| crystal | method | result |
|---|---|---|
| TiRu(100) on an YSb(100) substrate | r2SCAN+rVV10 | separation work 3.65 J/m²; shortest interatomic distance across the interface 2.77 Å; ΔΦ (film relative to the substrate) -0.145 eV |
| R3m GeTe(11-20) on C2/m BaBiO3(111) | r2SCAN+rVV10 | separation work 1.34 J/m²; shortest interatomic distance across the interface 1.74 Å; dipole potential step across the interface 0.181 eV |